DFT results

With r2SCAN, we obtain for Ga2Al5SiP2Sb6 [P1] (far pair) a shortest Si–Si distance of 5.746 Å.